First-principles data

formula & system & method & remark & Cl 2p core-level shift with respect to Cl_Se in the +1 charge state [eV] \\
\hline
2H-WSe$_{2}$ & pair made of Cl replacing Se and Cl replacing Se, 2H polytype, at the measured lattice, charge 0, atom: Cl with 3 W at 2.52 to 2.53 Å and 6 Se at 3.24 to 3.25 Å, part of the defect & PBEsol ΔSCF on r2SCAN geometries & such values missed their lab check, which had only other elements & -1.21 \\